Relaxed structures from a DFT study of an extra Cl atom in amorphous W2N

They can include metastable forms, forms that only their symmetry keeps from distorting, and reference structures, such as a clean host or a free molecule. Many lattices were held, and may come from another functional. Learned potentials proposed many of the starting structures, and made any amorphous part.

A cell of the glass with one added Cl atom (1 Cl, 36 N and 72 W atoms), relaxed in r2SCAN:
109
Lattice="11.146 -0.1408 -0.1651 -0.1446 11.2553 0.0448 -0.1724 0.0462 11.4868" pbc="T T T"
W 0.82 1.123 0.05
W 3.75 1.139 0.161
N 0.978 5.698 0.189
W 6.982 8.233 0.223
W 6.766 1.214 0.385
W 1.133 7.567 0.492
W 10.19 8.994 0.625
W 3.792 3.981 0.68
W 4.19 7.589 0.852
W 6.38 5.769 0.984
N 3.259 5.815 1.285
W 8.461 3.77 1.401
W 5.417 10.271 1.356
W 9.505 0.709 1.506
N 3.401 10.973 1.637
W 8.787 6.73 1.724
N 0.909 9.285 1.737
N 0.481 1.006 1.969
W -0.06 2.992 2.018
W 5.907 3.232 1.983
N 7.122 9.613 2.011
W 1.582 5.159 2.196
W 2.8 9.3 2.489
W 4.684 1.087 2.686
W 4.413 5.716 2.948
N 4.134 7.705 2.934
W 6.263 7.955 3.003
W 8.879 9.486 2.974
W 7.33 0.51 3.149
W 10.072 5.031 3.198
W 0.212 7.766 3.184
W 0.292 10.612 3.206
N 1.427 3.273 3.359
W 7.125 5.199 3.554
W 8.765 2.65 3.741
N 5.316 4.063 3.865
N 0.846 5.905 3.926
W 3.185 3.494 4.077
W 8.753 7.152 4.311
N 3.183 9.974 4.366
N 4.098 1.689 4.493
N 0.759 0.931 4.556
W 6.173 2.408 4.783
N 5.821 8.895 4.78
W 5.032 10.657 4.775
W 9.967 0.235 4.856
W 2.603 6.139 4.932
N 10.05 3.925 4.996
W 1.754 8.741 5.119
W 0.399 2.814 5.164
W 7.643 9.801 5.229
W 2.167 -0.005 5.535
W 10.444 8.917 5.529
W -0.156 6.11 5.74
W 5.196 4.805 5.843
W 6.37 7.195 5.777
W 8.252 4.571 5.859
N 3.082 7.674 6.118
W 8.268 1.584 6.289
W 4 2.045 6.546
N 3.998 11.158 6.526
W 2.281 4.314 6.722
W 8.76 7.269 6.89
W 6.116 0.092 7.151
N 0.613 3.181 7.237
N 9.735 5.414 7.152
N 5.382 8.35 7.23
W 6.363 2.936 7.442
W 4.208 6.707 7.516
N 1.799 0.795 7.566
W 1.618 7.234 7.561
N 10.114 8.741 7.627
W 0.718 10.18 7.628
W 10.443 1.639 7.748
W 8.748 10.28 7.694
W 6.801 5.547 8.158
W 8.81 3.664 8.331
N 2.229 9.188 8.345
W 0.254 5.046 8.394
W 3.314 11.096 8.388
W 4.239 4.143 8.542
N 10.527 11.061 8.565
W 6.634 8.307 8.653
N 7.024 10.415 8.724
W 2.015 2.487 8.779
N 8.221 6.909 8.869
W 7.697 1.193 9.174
N 0.329 7.052 9.226
W 4.936 1.765 9.4
W 3.72 8.511 9.427
W 9.888 7.921 9.573
W 2.22 6.127 9.837
N 0.084 2.25 9.873
N 10.026 4.484 9.866
W 5.512 10.512 10.009
W 5.23 6.134 10.165
W 6.643 3.736 10.339
N 3.629 4.835 10.349
W 9.698 10.845 10.373
W 8.494 5.608 10.584
Cl 1.938 10.799 10.634
W 9.342 2.681 10.793
N 2.498 7.943 10.86
N 2.261 2.616 10.996
N 8.406 0.706 11.13
W 0.674 3.901 11.061
N 4.84 9.108 11.234
N 8.728 7.645 11.284
N 5.082 2.654 11.408

A cell of the glass after its guest was taken out (36 N and 72 W atoms), relaxed in r2SCAN:
108
Lattice="11.146 -0.1408 -0.1651 -0.1446 11.2553 0.0448 -0.1724 0.0462 11.4868" pbc="T T T"
W 3.742 1.216 -0.013
N 0.982 5.762 0.184
W 6.743 1.232 0.305
W 7.172 8.32 0.365
W 1.307 7.603 0.518
W 10.285 8.978 0.592
W 3.792 4.167 0.666
W 4.305 7.711 0.695
W 6.379 5.779 1.005
W 8.454 3.88 1.247
W 5.338 10.306 1.205
N 3.225 6 1.286
W 9.494 0.682 1.413
N 3.304 11.062 1.454
W 8.885 6.654 1.737
N 0.977 9.29 1.736
W 11.033 2.819 1.826
N 0.448 0.978 1.874
W 5.844 3.196 1.916
N 7.044 9.644 1.993
W 1.575 5.19 2.201
W 2.878 9.431 2.48
W 4.657 1.031 2.639
N 4.193 7.858 2.819
W 4.401 5.856 2.921
W 8.895 9.473 2.934
W 7.246 0.388 3.027
W 6.315 7.981 3.011
W 0.255 10.599 3.123
W 0.238 7.722 3.165
N 1.424 3.215 3.3
W 10.009 4.878 3.366
W 8.617 2.554 3.48
W 7.048 5.174 3.492
N 5.223 4.061 3.799
W 3.153 3.47 4.037
N 0.738 5.829 3.952
W 8.664 7.096 4.275
N 0.707 0.907 4.427
N 4.079 1.639 4.469
N 3.165 10.096 4.474
W 6.157 2.422 4.699
N 5.785 8.999 4.754
W 4.992 10.822 4.812
W 2.529 6.096 4.875
W 10.12 0.059 5.06
W 0.28 2.754 5.107
N 9.643 3.446 5.054
W 1.754 8.782 5.064
W 7.626 9.833 5.222
W 2.093 0.094 5.527
W 10.417 8.75 5.507
W 8.2 4.655 5.802
W 5.19 4.78 5.799
W -0.138 6.186 5.792
W 6.217 7.276 5.782
N 3.014 7.644 6.015
W 8.463 1.709 6.162
W 4.013 1.772 6.536
W 2.269 4.199 6.592
W 8.593 7.263 6.864
W 6.389 0.224 6.967
N 9.761 5.385 7.095
N 0.695 3.102 7.254
N 5.091 8.385 7.326
W 6.458 2.98 7.351
W 4.071 6.591 7.399
W 0.599 10.21 7.44
W 1.57 7.292 7.534
N 10.022 8.661 7.627
W 8.799 10.297 7.642
W 10.561 1.616 7.793
N 4.667 0.307 7.968
W 6.756 5.573 8.136
W 8.841 3.76 8.322
W 0.353 5.022 8.341
N 2.122 9.231 8.311
W 4.191 4.119 8.482
W 6.559 8.442 8.544
N 10.598 11.023 8.577
W 2.768 11.138 8.632
N 6.993 10.462 8.723
N 8.13 6.995 8.877
W 2.084 2.443 9.005
W 7.788 1.219 9.095
N 0.342 7.025 9.219
W 3.723 8.495 9.205
W 5.005 1.821 9.317
W 9.906 7.877 9.525
N 0.115 2.312 9.896
N 10.083 4.498 9.852
W 2.259 6.202 9.853
W 5.229 6.186 10.118
W 5.384 10.459 10.12
N 2.082 0.428 10.257
W 6.675 3.724 10.252
N 3.69 4.87 10.281
W 9.664 10.787 10.33
W 8.54 5.616 10.536
N 5.48 8.25 10.48
W 9.379 2.666 10.739
N 2.582 8.115 10.786
N 8.375 0.696 11.062
W 0.68 3.961 11.127
N 2.325 2.825 11.197
N 5.107 2.715 11.306
N 8.843 7.593 11.312
W 0.591 1.034 11.391

A cell of the glass after its guest was taken out (36 N and 72 W atoms), relaxed in r2SCAN:
108
Lattice="11.146 -0.1408 -0.1651 -0.1446 11.2553 0.0448 -0.1724 0.0462 11.4868" pbc="T T T"
W 3.741 1.219 -0.017
N 0.969 5.764 0.195
W 6.735 1.236 0.297
W 7.196 8.316 0.411
W 1.311 7.597 0.566
W 10.288 8.972 0.594
W 3.784 4.177 0.664
W 4.324 7.706 0.702
W 6.385 5.755 0.996
W 5.344 10.309 1.188
W 8.455 3.863 1.251
N 3.223 6.008 1.3
W 9.487 0.688 1.413
N 3.31 11.059 1.442
W 8.886 6.645 1.736
W 11.036 2.82 1.827
N 0.982 9.296 1.75
N 0.442 0.979 1.876
W 5.823 3.194 1.911
N 7.041 9.663 2.001
W 1.579 5.188 2.216
W 2.894 9.437 2.492
W 4.66 1.02 2.642
N 4.201 7.86 2.819
W 4.406 5.854 2.932
W 8.9 9.47 2.924
W 7.252 0.4 3.027
W 6.323 7.965 2.975
W 0.255 10.602 3.124
W 0.244 7.719 3.179
N 1.429 3.213 3.302
W 10.019 4.878 3.365
W 8.627 2.556 3.489
W 7.056 5.162 3.489
N 5.226 4.058 3.802
W 3.158 3.466 4.039
N 0.748 5.824 3.969
W 8.677 7.092 4.275
N 0.709 0.906 4.428
N 4.078 1.631 4.474
N 3.174 10.088 4.485
W 6.153 2.42 4.706
N 5.817 9.013 4.69
W 5 10.825 4.813
W 2.539 6.103 4.889
W 10.119 0.066 5.063
W 0.284 2.754 5.106
N 9.656 3.457 5.06
W 1.752 8.788 5.078
W 7.635 9.832 5.207
W 2.095 0.094 5.527
W 10.411 8.758 5.505
W 6.235 7.259 5.708
W 8.202 4.646 5.808
W 5.189 4.783 5.803
W -0.133 6.184 5.8
N 3.002 7.654 6.039
W 8.451 1.702 6.169
W 4.012 1.777 6.541
W 2.285 4.203 6.593
W 8.603 7.256 6.85
W 6.382 0.213 6.976
N 9.762 5.386 7.099
N 5.168 8.395 7.14
N 0.704 3.105 7.249
W 6.458 2.978 7.354
W 4.108 6.652 7.428
W 0.584 10.217 7.439
W 1.577 7.261 7.549
N 10.009 8.663 7.63
W 8.787 10.296 7.643
W 10.564 1.618 7.787
N 4.662 0.303 7.981
W 6.753 5.592 8.127
W 8.836 3.755 8.328
W 0.354 5.01 8.348
N 2.095 9.239 8.329
W 4.197 4.134 8.482
W 6.464 8.395 8.499
N 10.586 11.027 8.578
W 2.75 11.158 8.629
N 6.983 10.426 8.726
N 8.127 7.004 8.867
W 2.08 2.459 9.007
W 7.782 1.209 9.098
N 0.331 7.007 9.219
W 4.999 1.836 9.314
W 3.654 8.528 9.255
W 9.908 7.874 9.518
N 0.113 2.315 9.897
N 10.076 4.492 9.859
W 2.244 6.198 9.893
W 5.22 6.204 10.121
W 5.348 10.439 10.073
W 6.674 3.732 10.242
N 2.076 0.439 10.26
N 3.689 4.872 10.278
W 9.661 10.78 10.332
W 8.535 5.616 10.524
N 5.531 8.272 10.489
W 9.376 2.648 10.733
N 2.573 8.11 10.82
N 8.364 0.678 11.066
W 0.675 3.961 11.135
N 2.326 2.834 11.198
N 5.102 2.72 11.3
N 8.855 7.584 11.306
W 0.582 1.034 11.393

A cell of the glass with one added Cl atom (1 Cl, 36 N and 72 W atoms), relaxed in r2SCAN:
109
Lattice="11.146 -0.1408 -0.1651 -0.1446 11.2553 0.0448 -0.1724 0.0462 11.4868" pbc="T T T"
W 0.714 1.064 0.022
W 3.735 1.202 0.11
N 1.082 5.771 0.075
W 6.712 1.259 0.383
W 7.295 8.441 0.489
W 1.569 7.567 0.56
W 10.318 9.027 0.644
W 3.828 4.186 0.703
W 4.448 7.798 0.672
W 6.47 5.773 0.982
W 8.48 3.756 1.347
N 3.274 6.091 1.267
W 5.387 10.37 1.367
W 9.487 0.746 1.499
W 8.866 6.726 1.725
N 3.404 11.107 1.665
N 1.033 9.294 1.767
W 5.872 3.311 1.938
N 0.46 1.04 1.96
W -0.02 3.019 1.996
N 7.101 9.764 2.101
W 1.619 5.23 2.155
W 2.93 9.394 2.489
W 4.687 1.195 2.696
N 4.282 7.899 2.796
W 4.473 5.903 2.894
W 6.393 7.982 2.976
W 8.937 9.51 2.962
W 7.369 0.555 3.216
W 10.094 4.986 3.178
W 0.279 7.759 3.197
W 0.301 10.629 3.171
N 1.491 3.288 3.296
W 7.148 5.229 3.517
W 8.83 2.67 3.695
N 5.333 4.155 3.81
N 0.83 5.873 3.907
W 3.258 3.579 3.973
W 8.761 7.148 4.304
N 0.769 0.948 4.447
N 3.221 10.054 4.398
N 4.128 1.767 4.512
N 5.868 9.022 4.703
W 6.186 2.457 4.761
W 5.034 10.775 4.833
W 2.576 6.115 4.868
W 10.062 0.259 5.011
N 10.053 3.898 5.047
W 0.456 2.81 5.097
W 1.752 8.815 5.069
W 7.672 9.862 5.251
W 2.144 0.069 5.544
W 10.403 8.899 5.513
W 10.926 5.926 5.558
W 6.31 7.264 5.709
W 8.253 4.575 5.829
W 5.177 4.846 5.787
N 3.058 7.694 5.992
W 8.206 1.551 6.287
N 4.056 0.025 6.54
W 3.927 2.164 6.525
W 2.297 4.377 6.76
W 8.668 7.291 6.877
N 9.64 5.47 7.149
N 5.29 8.437 7.098
W 6.046 0.105 7.244
N 0.686 3.175 7.222
W 6.347 2.97 7.415
W 4.136 6.733 7.406
W 1.48 7.284 7.364
W 0.614 10.291 7.499
N 10.053 8.745 7.585
W 10.493 1.668 7.708
W 8.677 10.268 7.719
W 6.739 5.583 8.114
N 2.115 9.3 8.247
W 8.738 3.658 8.324
W 3.187 0.115 8.358
W 0.105 4.915 8.368
W 4.265 4.233 8.543
W 6.511 8.373 8.523
N 10.507 11.109 8.578
W 2.08 2.48 8.869
N 0.253 6.897 8.911
N 8.127 6.946 8.87
N 6.944 10.42 8.853
W 3.646 8.618 9.148
W 7.653 1.187 9.19
W 4.944 1.801 9.379
W 2.148 5.988 9.546
W 9.843 8.025 9.492
N 0.173 2.312 9.839
N 9.986 4.463 9.893
W 5.275 6.217 10.166
W 5.356 10.392 10.158
W 6.638 3.711 10.331
N 3.693 5.001 10.358
W 9.605 10.851 10.366
W 8.483 5.628 10.516
N 5.664 8.258 10.505
Cl 1.926 10.809 10.647
W 9.428 2.566 10.727
N 2.825 7.8 10.652
N 0.183 8.45 10.81
N 2.278 2.733 11.138
W 0.69 3.954 11.096
N 8.333 0.673 11.167
N 8.889 7.575 11.303
N 5.047 2.711 11.371

A cell of the glass with one added Cl atom (1 Cl, 36 N and 72 W atoms), relaxed in r2SCAN:
109
Lattice="11.146 -0.1408 -0.1651 -0.1446 11.2553 0.0448 -0.1724 0.0462 11.4868" pbc="T T T"
N 1.215 5.681 0.097
Cl 1.951 2.986 0.157
W 10.617 4.799 0.315
W 6.663 1.167 0.366
W 1.334 7.592 0.514
W 7.182 8.431 0.462
W 10.272 8.99 0.574
W 4.398 7.712 0.717
W 4.036 4.256 0.85
W 6.469 5.692 1.033
W 8.39 3.704 1.226
N 3.342 6.085 1.398
W 5.296 10.277 1.379
W 9.47 0.677 1.483
N 3.197 11.069 1.472
W 8.894 6.685 1.649
N 0.946 9.234 1.738
N 0.473 0.82 1.757
W 0.026 2.866 1.939
N 3.991 2.76 2.097
W 6.099 3.095 2.117
N 7.068 9.731 2.079
W 1.678 5.32 2.226
W 2.869 9.4 2.458
W 4.488 0.96 2.685
N 4.311 7.946 2.804
W 8.919 9.468 2.942
W 4.554 5.961 2.998
W 6.46 7.931 2.976
W 7.303 0.457 3.143
N 1.508 3.235 3.217
W 10.129 4.904 3.177
W 0.255 7.745 3.188
W 0.29 10.574 3.156
W 7.184 5.105 3.523
W 8.796 2.611 3.622
W 3.288 3.604 3.908
N 5.34 4.097 3.903
N 0.798 5.858 3.954
W 8.776 7.078 4.271
N 0.747 0.897 4.417
N 3.163 9.99 4.39
N 4.055 1.674 4.522
N 5.876 8.944 4.7
W 6.104 2.329 4.785
W 5.001 10.679 4.812
W 0.429 2.798 4.917
W 2.569 6.103 4.914
W 10.023 0.205 4.967
N 10.008 3.811 4.999
W 1.697 8.782 5.096
W 7.66 9.797 5.226
W 10.36 8.831 5.536
W 2.119 0.02 5.55
W 10.943 5.887 5.62
W 6.292 7.174 5.692
W 8.258 4.472 5.845
W 5.112 4.789 5.838
N 2.978 7.694 6.074
W 8.122 1.5 6.24
W 3.853 2.088 6.522
W 2.177 4.279 6.638
N 3.875 11.173 6.568
W 8.654 7.186 6.844
N 5.258 8.353 7.035
N 0.596 3.009 7.061
W 5.999 0.053 7.194
N 9.628 5.352 7.164
W 6.305 2.962 7.4
W 4.093 6.707 7.427
W 1.473 7.315 7.47
W 0.58 10.251 7.51
W 10.4 1.557 7.561
N 9.954 8.673 7.636
W 8.606 10.231 7.67
W 6.706 5.553 8.12
W 8.741 3.625 8.39
W 0.191 4.997 8.398
N 2.071 9.298 8.363
W 1.895 2.102 8.517
W 6.434 8.337 8.482
N 10.436 11.059 8.504
W 3.12 11.209 8.457
W 4.095 4.218 8.563
N 2.007 4.153 8.79
N 8.098 6.976 8.83
N 6.893 10.37 8.804
W 7.621 1.163 9.148
W 4.934 1.829 9.23
N 0.28 6.951 9.204
W 3.573 8.537 9.262
W 9.883 7.865 9.527
W 2.176 6.082 9.716
N 9.979 4.368 9.851
N 1.921 0.54 10.022
W 5.271 6.178 10.166
W 5.271 10.341 10.151
W 6.565 3.606 10.336
W 9.531 10.778 10.279
N 3.729 4.951 10.443
W 8.299 5.737 10.523
N 5.561 8.224 10.494
W 9.414 2.446 10.696
N 2.647 7.943 10.822
N 8.271 0.62 11.142
W 3.626 0.729 11.14
W 0.423 0.889 11.272
N 4.85 2.438 11.268
N 8.741 7.71 11.254

A cell of the glass after its guest was taken out (36 N and 72 W atoms), relaxed in r2SCAN:
108
Lattice="11.146 -0.1408 -0.1651 -0.1446 11.2553 0.0448 -0.1724 0.0462 11.4868" pbc="T T T"
N 1.233 5.589 0.068
W 6.696 1.157 0.353
W 10.634 4.737 0.355
W 1.316 7.527 0.505
W 7.164 8.413 0.467
W 10.279 8.958 0.582
W 4.381 7.703 0.726
W 4.029 4.274 0.837
W 6.432 5.675 1.017
W 8.368 3.707 1.222
N 3.309 6.078 1.405
W 5.3 10.275 1.387
W 9.501 0.63 1.458
N 3.207 11.056 1.462
W 8.886 6.679 1.639
N 0.958 9.225 1.713
N 0.523 0.873 1.752
W 11.068 2.705 1.894
N 3.906 2.745 2.026
W 6.088 3.063 2.1
N 7.072 9.714 2.079
W 1.665 5.242 2.199
W 2.866 9.39 2.457
W 4.471 0.974 2.683
N 4.299 7.93 2.819
W 8.926 9.461 2.945
W 4.535 5.947 2.997
W 6.444 7.923 2.971
W 7.317 0.456 3.122
W 0.301 10.583 3.132
N 1.486 3.236 3.219
W 10.105 4.937 3.198
W 0.26 7.737 3.177
W 7.161 5.097 3.505
W 8.795 2.605 3.612
W 3.267 3.567 3.927
N 5.321 4.069 3.883
N 0.792 5.854 3.936
W 8.761 7.078 4.261
N 0.769 0.892 4.398
N 3.169 9.983 4.393
N 4.054 1.656 4.527
N 5.886 8.949 4.699
W 6.1 2.319 4.782
W 5.005 10.682 4.811
W 2.546 6.09 4.912
W 10.038 0.21 4.955
W 0.435 2.771 4.973
N 10.004 3.804 5.001
W 1.7 8.784 5.088
W 7.671 9.801 5.232
W 10.36 8.83 5.53
W 2.133 0.031 5.553
W 10.934 5.889 5.623
W 6.286 7.175 5.69
W 8.257 4.483 5.832
W 5.1 4.786 5.822
N 2.964 7.686 6.072
W 8.13 1.497 6.235
W 3.851 2.091 6.535
N 3.882 11.174 6.59
W 2.176 4.295 6.664
W 8.65 7.193 6.841
N 5.251 8.354 7.026
N 0.568 3.068 7.079
W 6.005 0.063 7.196
N 9.615 5.363 7.165
W 6.311 2.972 7.383
W 4.084 6.711 7.427
W 1.463 7.305 7.475
W 0.594 10.252 7.497
W 10.401 1.563 7.552
N 9.951 8.672 7.642
W 8.617 10.241 7.69
W 6.704 5.567 8.122
W 8.725 3.635 8.387
W 0.178 5.002 8.39
N 2.073 9.315 8.375
W 1.853 2.136 8.515
W 6.419 8.346 8.479
N 10.463 11.065 8.486
W 3.12 11.236 8.485
W 4.105 4.22 8.557
N 1.993 4.144 8.834
N 8.093 6.997 8.823
N 6.894 10.384 8.813
W 7.667 1.175 9.153
W 4.96 1.84 9.225
N 0.288 6.95 9.224
W 3.558 8.541 9.273
W 9.895 7.872 9.535
W 2.172 6.059 9.723
N 9.96 4.398 9.851
N 1.953 0.636 10.05
W 5.253 6.184 10.151
W 5.266 10.346 10.154
W 6.577 3.606 10.331
W 9.63 10.815 10.296
N 3.727 4.905 10.445
W 8.316 5.734 10.505
N 5.549 8.227 10.498
W 9.5 2.468 10.687
N 2.64 7.919 10.829
N 8.315 0.626 11.117
W 3.664 0.774 11.181
N 8.724 7.711 11.241
W 0.487 1.033 11.28
N 4.882 2.458 11.258

A cell of the glass after its guest was taken out (36 N and 72 W atoms), relaxed in r2SCAN:
108
Lattice="11.146 -0.1408 -0.1651 -0.1446 11.2553 0.0448 -0.1724 0.0462 11.4868" pbc="T T T"
W 3.645 1.126 -0.042
N 0.957 5.755 0.153
W 6.68 1.217 0.377
W 1.306 7.581 0.548
W 7.211 8.37 0.491
W 10.276 8.997 0.586
W 3.754 4.097 0.708
W 4.357 7.71 0.717
W 6.438 5.705 1.021
N 3.274 5.973 1.288
W 5.33 10.333 1.318
W 8.397 3.715 1.419
W 9.498 0.661 1.484
N 3.296 11.041 1.49
W 8.832 6.674 1.735
W 11.057 2.788 1.839
N 0.949 9.27 1.754
N 0.494 0.922 1.873
W 5.761 3.191 1.974
N 7.041 9.697 2.091
W 1.589 5.204 2.174
W 2.875 9.382 2.464
W 4.579 1.048 2.72
N 4.22 7.82 2.821
W 4.435 5.817 2.932
W 6.331 7.92 2.969
W 8.891 9.461 2.959
W 7.29 0.484 3.18
N 1.478 3.215 3.236
W 10.07 4.923 3.221
W 0.232 7.731 3.196
W 0.276 10.589 3.179
W 7.109 5.146 3.546
W 8.755 2.576 3.711
N 5.295 4.067 3.864
N 0.795 5.838 3.942
W 3.209 3.493 3.966
W 8.747 7.092 4.323
N 3.186 9.951 4.398
N 0.763 0.892 4.481
N 4.034 1.674 4.536
N 5.854 8.938 4.703
W 6.125 2.359 4.799
W 4.993 10.674 4.838
W 2.559 6.095 4.887
W 10.047 0.175 4.996
W 0.399 2.792 5.011
N 9.988 3.83 5.041
W 1.707 8.776 5.1
W 7.641 9.814 5.26
W 2.149 0.001 5.577
W 10.957 5.885 5.624
W 10.359 8.833 5.555
W 6.318 7.181 5.718
W 8.239 4.511 5.874
W 5.15 4.783 5.854
N 2.989 7.679 6.07
W 8.186 1.496 6.282
W 3.941 2.048 6.585
W 2.251 4.226 6.57
N 3.91 11.142 6.614
W 8.675 7.189 6.901
N 0.666 3.005 7.127
N 5.297 8.373 7.053
W 6.032 0.041 7.233
N 9.673 5.342 7.192
W 6.361 2.959 7.44
W 4.114 6.733 7.432
W 1.459 7.294 7.456
W 0.605 10.209 7.524
W 10.469 1.61 7.646
N 9.973 8.699 7.665
W 8.646 10.25 7.698
W 6.752 5.57 8.169
W 8.798 3.585 8.371
W 0.23 4.908 8.43
N 2.097 9.308 8.361
W 3.225 0.068 8.482
W 6.448 8.326 8.518
N 10.513 11.085 8.532
W 4.186 4.234 8.558
N 2.169 4.31 8.646
N 8.149 6.961 8.91
N 6.95 10.372 8.851
W 2.002 2.284 9.003
W 7.661 1.158 9.182
N 0.257 6.938 9.17
W 3.57 8.586 9.294
W 4.975 1.816 9.36
W 9.9 7.877 9.545
W 2.143 6.101 9.746
N 10.008 4.393 9.929
N 1.965 0.449 10.123
W 5.324 10.363 10.13
W 5.263 6.223 10.178
W 9.664 10.869 10.323
W 6.596 3.722 10.352
N 3.722 5 10.419
W 8.494 5.597 10.549
N 5.575 8.256 10.523
N 2.604 7.996 10.831
W 9.281 2.626 10.863
N 8.322 0.66 11.142
N 2.214 2.755 11.135
W 0.601 3.923 11.19
N 8.836 7.596 11.312
W 0.572 1.106 11.396
N 5.006 2.648 11.369

A cell of the glass after its guest was taken out (36 N and 72 W atoms), relaxed in r2SCAN:
108
Lattice="11.146 -0.1408 -0.1651 -0.1446 11.2553 0.0448 -0.1724 0.0462 11.4868" pbc="T T T"
W 3.656 1.274 0.046
N 1.002 5.724 0.092
W 6.714 1.213 0.335
W 7.222 8.372 0.433
W 1.346 7.559 0.512
W 4.354 7.75 0.648
W 10.29 8.955 0.563
W 3.86 4.25 0.716
W 6.387 5.741 1.006
W 8.5 3.796 1.286
N 3.225 6.088 1.274
W 5.333 10.33 1.258
W 9.511 0.715 1.441
N 3.242 11.05 1.474
W 8.844 6.677 1.708
N 0.962 9.275 1.705
N 0.471 0.937 1.863
N 3.821 2.651 1.904
W 0.021 2.932 1.9
W 5.954 3.182 2.002
N 7.055 9.723 2.03
W 1.566 5.249 2.137
W 2.866 9.408 2.439
W 4.611 0.958 2.703
N 4.243 7.895 2.764
W 4.449 5.911 2.9
W 6.368 7.96 2.944
W 8.9 9.485 2.915
W 7.285 0.492 3.119
W 10.074 4.93 3.178
W 0.24 7.731 3.159
W 0.27 10.597 3.152
N 1.43 3.24 3.3
W 7.105 5.152 3.504
W 8.749 2.619 3.591
N 5.295 4.058 3.812
W 3.22 3.512 3.917
N 0.805 5.845 3.921
W 8.732 7.108 4.276
N 0.753 0.911 4.437
N 3.165 9.957 4.389
N 4.037 1.665 4.523
N 5.852 8.95 4.679
W 6.112 2.34 4.767
W 4.975 10.669 4.846
W 2.564 6.064 4.882
W 10.043 0.203 4.979
N 9.999 3.81 5.021
W 0.421 2.776 5.108
W 1.691 8.765 5.065
W 7.64 9.837 5.214
W 2.129 0.02 5.54
W 10.356 8.859 5.514
W 10.957 5.928 5.572
W 6.292 7.191 5.685
W 8.253 4.533 5.812
W 5.131 4.786 5.773
N 2.989 7.671 6.028
W 8.214 1.569 6.233
W 3.868 2.104 6.551
N 3.864 11.21 6.606
W 2.233 4.334 6.74
W 8.652 7.23 6.846
N 5.274 8.376 7.032
N 9.674 5.41 7.14
W 6.003 0.131 7.176
N 0.676 3.111 7.3
W 6.34 2.951 7.404
W 4.09 6.728 7.424
W 1.471 7.314 7.423
W 0.594 10.24 7.496
N 9.961 8.714 7.612
W 10.465 1.634 7.715
W 8.64 10.282 7.663
W 6.74 5.584 8.102
W 8.759 3.664 8.297
N 2.095 9.343 8.313
W 0.22 5.002 8.357
W 3.192 0.133 8.488
W 4.232 4.209 8.505
W 6.441 8.343 8.488
N 10.492 11.062 8.531
N 6.904 10.413 8.766
N 8.126 6.977 8.856
W 2.022 2.376 8.97
W 7.647 1.167 9.14
N 0.306 7.024 9.168
W 3.58 8.617 9.222
W 4.92 1.841 9.4
W 9.897 7.889 9.492
W 2.196 6.092 9.664
N 0.099 2.282 9.875
N 10.041 4.442 9.851
W 5.25 6.211 10.122
W 5.31 10.411 10.078
N 2.086 0.467 10.188
W 6.65 3.731 10.275
N 3.692 4.925 10.321
W 9.632 10.785 10.316
W 8.537 5.583 10.52
N 5.561 8.26 10.483
W 9.356 2.577 10.689
N 2.602 7.979 10.738
N 8.332 0.634 11.107
W 0.682 3.907 11.083
N 8.835 7.578 11.267
W 0.634 0.999 11.37
N 5.117 2.727 11.371

A cell of the glass with one added Cl atom (1 Cl, 36 N and 72 W atoms), relaxed in r2SCAN:
109
Lattice="11.2979 0.0015 0.185 0.0006 11.2636 0.0506 0.1836 0.0491 11.0177" pbc="T T T"
W 3.37 0.804 0.2
N 3.556 10.088 0.243
W 10.599 4.361 0.649
N 7.109 7.909 0.628
N 1.945 8.107 0.638
W 6.785 9.936 0.585
N 7.309 0.661 0.74
N 7.174 3.199 0.817
W 3.452 5.414 0.948
N 1.291 5.171 1.056
W 0.297 7.023 1.083
N 8.823 9.829 1.059
W 8.6 6.585 1.16
W 10.566 1.692 1.278
W 1.692 3.12 1.392
W 5.676 1.624 1.599
W 5.918 4.619 1.564
W 1.957 9.826 1.74
W 5.604 7.447 1.798
W 4.596 9.976 2.11
W 8.379 4.017 2.324
W 8.418 11.269 2.366
W 10.109 8.99 2.549
N 10.365 11.062 2.454
N 0.825 1.736 2.663
N 9.173 2.082 2.668
W 2.949 7.68 2.651
W 3.072 0.978 2.765
W 3.871 3.404 2.932
N 8.646 7.637 3.061
W 1.617 5.279 3.222
N 6.742 1.464 3.332
W 10.203 5.988 3.273
W 10.667 3.334 3.474
W 0.56 11.079 3.503
W 4.537 5.779 3.703
W 7.225 6.21 3.659
W 7.566 9.285 3.865
W 5.499 0.106 4.032
W 0.719 7.96 4.165
W 6.158 3.305 4.293
N 8.572 11.039 4.441
W 8.364 1.879 4.49
W 1.498 2.66 4.507
W 2.826 9.793 4.5
W 5.059 8.319 4.575
N 2.191 0.643 4.684
W 8.533 4.568 5.153
W 9.436 7.472 5.21
N 0.793 9.812 5.272
N 6.262 9.921 5.31
W 2.773 6.897 5.433
W 10.011 9.976 5.378
W 3.29 4.282 5.482
W 0.15 5.07 5.508
W 3.814 1.611 5.58
N 7.648 6.545 5.982
W 5.704 5.885 6.128
W 10.494 2.508 6.161
N 6.812 3.981 6.239
W 0.869 0.592 6.312
N 8.54 1.558 6.402
W 7.199 8.512 6.535
W 4.616 10.435 6.486
N 9.683 4.275 6.927
W 1.958 9.204 7.026
N 8.735 9.965 7.004
N 5.066 1.172 7.225
W 5.208 3.338 7.234
W 1.591 3.292 7.47
W 9.15 6.143 7.514
W 0.766 6.532 7.548
N 2.715 7.324 7.468
W 4.678 7.847 7.605
W 9.439 0.425 7.764
W 8.151 3.013 7.788
N 5.876 9.534 7.827
W 3.417 5.395 7.959
W 10.14 8.595 7.977
W 3.227 0.802 8.234
N 1.259 1.292 8.167
N 7.527 5.811 8.7
W 0.4 10.636 8.692
W 10.578 3.932 8.834
W 7.659 9.902 8.806
N 2.365 9.954 8.912
N 8.075 1.341 8.998
W 5.958 1.525 9.035
N 6.606 3.546 8.996
W 5.635 5.492 9.286
W 4.483 10.029 9.285
N 9.75 10.311 9.364
N 5.621 7.459 9.48
W 7.765 7.574 9.708
W 1.314 8.166 9.654
W 3.733 3.27 9.755
W 1.617 5.089 9.931
W 10.422 6.458 9.932
N 6.223 10.848 9.938
W 1.375 2.189 10.006
N 3.125 6.414 10.008
N 10.592 2.579 10.413
W 8.093 4.665 10.36
W 8.609 2.124 10.734
W 10.136 8.932 10.746
N 5.087 1.953 10.762
W 4.05 7.99 10.838
N 4.971 4.495 10.856
Cl 0.681 11.219 11.047
